First-principles data

compound	system	functional	remark	ionisation energy change ΔIE from the bare film (bulk band-edge reference, two-face average) [eV]
free-standing Hf0.5Zr0.5O2 slab (parent phase: non-polar orthorhombic Pbcn, orientation: (100), cation layers: 6)	Miller indices referred to a 4.9 × 5.7 × 5.2 Å cell, alternating Hf and Zr planes, 1 HF adsorbed per 30 Å² cell on each surface	HSE06 on r²SCAN+rVV10 geometries	not checked against measurements; the bare film is only metastable; sensitive to the arrangement of H	0.36